DFT results

orthorhombic VCoRhIr [Pmmm] was studied in r2SCAN, where its heat of formation equals -0.34 eV per atom.
Within r2SCAN, tetragonal BaIrPdGe2 [I-4m2] is found to have a ratio of absorption cross-section to particle volume for a small sphere suspended in water at wavelengths of 400 to 700 nm of 22 μm²/μm³ and a ratio of absorption cross-section to particle volume for a small sphere suspended in water at wavelengths of 700 to 1350 nm of 6.6 μm²/μm³.
Within r2SCAN, orthorhombic ZrVCo [Amm2] is found to have a calculated VBM–CBM gap of 0.00 eV.
tetragonal K2BaFeO4 [I-4] was studied in r²SCAN+U, where its per-atom electron population of the occupied K(3p) states equals 6.0, its K 3p-band center vs. VBM (occupied states) equals -12.48 eV, its per-atom electron population of the occupied Ba(5p) states equals 5.8, its Ba 5p-band center vs. VBM (occupied states) equals -10.73 eV, its per-atom electron population of the occupied Fe(3d) states equals 5.7 and its Fe 3d-band center vs. VBM (occupied states) equals -4.57 eV.
Within r2SCAN, monoclinic Na3Tm2ScO6 [C2/m] is found to have a m*_DOS (electrons) of 1.9 m_0, a N_C (300 K) of 6.4e+19 cm⁻³, a ΔE to next CB of 0.48 eV, a hole effective mass of 2.5 m_0, a density-of-states mass m_d* for holes of 5.8 m_0 and an effective valence band density of states (300 K) of 3.5e+20 cm⁻³.
Within r2SCAN, monoclinic MgAg3Al [P21/c] is found to have a density of states at the Fermi level of 0.29 per eV per atom.
Within r²SCAN+rVV10, tetragonal KGe2Cl5 [I4/mcm] is found to have an average volume of potassium atoms by Bader partitioning of 20.6 Å^3, an average volume of germanium atoms by Bader partitioning of 18.0 Å^3 and an average volume of chlorine atoms by Bader partitioning of 29.4 Å^3.
Within r2SCAN, rhombohedral Sr4CaMg2 [R-3m] is found to have a partial DOS of Sr 4d states at E_F per eV and Sr atom of 1.23 and a partial DOS of Ca 3d states at E_F per eV and Ca atom of 0.66.
Within r2SCAN, orthorhombic Ba6Au5 [Immm] is found to have a modulus of rigidity of 12.6 GPa, a tensile modulus of 33.3 GPa, a Poisson's ratio ν of 0.32, a mass density of 7.89 g/cm³, a bulk modulus (K) of 30.5 GPa and a universal anisotropy of 0.45.
tetragonal Cs2Y2Bi2S [I4/mmm] was studied in r²SCAN+rVV10, where its modulus of the sulfur nuclear quadrupole coupling e²Qq/h equals 0.475 MHz and its highest ν_NQR(S) equals 0.237 MHz.
Within r2SCAN, orthorhombic ErPS [Pnma] is found to have a compression modulus of 90 GPa.
hexagonal LaNi3Pt2 [P6/mmm] was studied in r2SCAN, where its interband ε_2 at 0.5 eV equals 74, its interband ε_2 at 0.75 eV equals 50, its interband ε_2 at 1 eV equals 38, its interband ε_2 at 1.25 eV equals 32, its interband ε_2 at 1.5 eV equals 29 and its interband ε_2 at 2 eV equals 23.
Within r2SCAN, tetragonal YbNi4As2 [P42/mnm] is found to have a heat of formation of -0.60 eV per atom.
tetragonal Li4SrN2 [I41/amd] was studied in r2SCAN, where its modulus of rigidity equals 30.5 GPa, its tensile modulus equals 77.6 GPa, its Poisson's ratio ν equals 0.27, its mass density equals 2.46 g/cm³, its bulk modulus (K) equals 56.8 GPa and its universal anisotropy equals 1.5.
Within r2SCAN, rhombohedral K3PtIn3O8 [R-3m] is found to have a principal EFG component V_zz at the K site of -5.00 ×10²¹ V/m², a η_Q(K) of 0.19, a modulus of the potassium nuclear quadrupole coupling e²Qq/h of 7.29 MHz, a highest ν_NQR(K) of 3.67 MHz, a principal EFG component V_zz at the In site of 10.0 ×10²¹ V/m² and a η_Q(In) of 0.12.
Within r2SCAN, orthorhombic Hf2ZrRh4Si4 [Immm] is found to have a density of states at the Fermi level of 0.48 per eV per atom.
Within r2SCAN, orthorhombic Sc6Pt5In [Cmmm] is found to have a principal EFG component V_zz at the In site of -4.83 ×10²¹ V/m², a η_Q(In) of 0.96, a modulus of the indium nuclear quadrupole coupling e²Qq/h of 90.1 MHz and a highest ν_NQR(In) of 13.8 MHz.
hexagonal Mg3IrAl3Si2 [P-62m] was studied in r2SCAN, where its DOS at E_F with SOC equals 0.40 per eV per atom and its E_coh (SOC) equals 3.88 eV per atom.
thiospinel CoRh2S4 [Fd-3m] was studied in r2SCAN, where its average volume of cobalt atoms by Bader partitioning equals 13.4 Å^3, its average volume of rhodium atoms by Bader partitioning equals 13.6 Å^3 and its average volume of sulfur atoms by Bader partitioning equals 19.4 Å^3.
Within r²SCAN+rVV10, hexagonal cesium magnesium triiodide [P63/mmc] is found to have a m*_DOS (electrons) of 0.83 m_0, a N_C (300 K) of 1.9e+19 cm⁻³, a ΔE to next CB of 0.46 eV, a hole effective mass of 1.0 m_0, a density-of-states mass m_d* for holes of 0.99 m_0 and an effective valence band density of states (300 K) of 2.5e+19 cm⁻³.
orthorhombic Y3PtO [Cmcm] was studied in r2SCAN, where its principal EFG component V_zz at the O site equals 1.27 ×10²¹ V/m², its η_Q(O) equals 0.67, its modulus of the oxygen nuclear quadrupole coupling e²Qq/h equals 0.784 MHz and its highest ν_NQR(O) equals 0.219 MHz.
Within r2SCAN, monoclinic Ba6Au3In [P21/m] is found to have an avg. Bader charge (Ba) of 1.09 e, an avg. Bader charge (Au) of -1.59 e and an avg. Bader charge (In) of -1.76 e.
Within r2SCAN, orthorhombic NbMn2B4 [Immm] is found to have a worst-axis resistivity scaling figure of merit ρ_0 × λ of 17.3 ×10⁻¹⁶ Ω m² and a transport spin polarization of -7 %.
monoclinic MgPd3P [P21/c] was studied in r2SCAN, where its average volume of magnesium atoms by Bader partitioning equals 6.1 Å^3, its average volume of palladium atoms by Bader partitioning equals 19.1 Å^3 and its average volume of phosphorus atoms by Bader partitioning equals 15.4 Å^3.
LaY2Pd9 [P4/mmm] was studied in r2SCAN, where its per-atom electron population of the occupied Pd(4d) states equals 9.3 and its palladium 4d band centre (filled states only, Fermi level at zero) equals -2.60 eV.
orthorhombic Cs3In2Sb3 [Cmcm] was studied in r²SCAN+rVV10, where its energy above the convex hull equals 27 meV/atom, its atomisation energy per atom equals 2.54 eV per atom, its mass density equals 5.26 g/cm³ and its formation enthalpy with spin-orbit coupling equals -0.541 eV per atom.
hexagonal Ca6InN5 [P63/mcm] was studied in HSE06, where its calculated VBM–CBM gap equals 1.52 eV.
Within HSE06, CsCoInF6 [Imma] is found to have a largest sphere-integrated Co moment magnitude of 2.63 μ_B.
Within r2SCAN, orthorhombic CoNi5Ir6 [Immm] is found to have a nearest-neighbour Ni–Ir distance of 2.57 Å and a nearest-neighbour Co–Ir distance of 2.59 Å.
monoclinic RbKAsH [Cm] was studied in r²SCAN+rVV10, where its energy spacing of the two uppermost valence bands equals 0.06 eV.
Within r2SCAN, orthorhombic Ba2PtGa3 [Fmmm] is found to have a DOS at E_F with SOC of 0.54 per eV per atom.
Within r²SCAN+U, Co2O(PO4) [C2/c] is found to have a highest spin moment in any atom-centred sphere of 2.93 μ_B, an average spin splitting within 1 eV below the valence band maximum of 0.084 eV, an average spin splitting within 1 eV above the conduction band minimum of 0.047 eV and a relative energy of the lowest-lying non-altermagnetic spin structure (lowest altermagnet taken as zero) of 21 meV per magnetic atom.